* anti-Ruddlesden-Popper Ba4Sb2O in No. 139: PBE lowest optical phonon at the zone centre (negative if imaginary) -87.74 cm⁻¹